Simulation summary

half-Heusler MgPdSb (F-43m) by r2SCAN meta-GGA => ρ 6.72 g/cm^3, formation energy ΔE_cp relative to the most competing phases -52 meV atom⁻¹, cohesion energy 3.45 eV per atom, total density of states (TDOS) at E_F 0.40 per eV per atom
BiTaBr6 (P-6m2) by optB86b-vdW => magnetization M 0.00 μ_B/atom
Bi2Zn5Si4F36 (P-3, No. 147) by HSE06+D3 => calculated energy gap 4.87 eV
Ir2BeB2 (I4/mmm) by DFT (PBE) => magnetization M 0.00 μ_B/atom
potassium calcium iodide (Cmcm, No. 63) by r2SCAN+rVV10 => ρ 3.88 g/cm^3, formation energy ΔE_cp relative to the most competing phases -10 meV atom⁻¹, cohesion energy 3.30 eV per atom; vs experiment: density 3.81 g/cm³
PdPtIn intermetallic (C2/m, No. 12) by r2SCAN meta-GGA => magnetization M 0.00 μ_B/atom
Li3LaI6 (lithium lanthanum iodide) (C2/m, No. 12) by r2SCAN+rVV10 => ρ 4.39 g/cm^3, formation energy ΔE_cp relative to the most competing phases 37 meV atom⁻¹, cohesion energy 3.26 eV per atom
InSb under −0.7% strain by golden rule with model ε(q) on k·p from HSE with spin-orbit coupling, exact exchange interpolated by composition => log10 of the direct electron Auger coefficient C_n -26.05 cm⁶/s, log10 of the direct Auger recombination coefficient for holes -26.16 cm⁶/s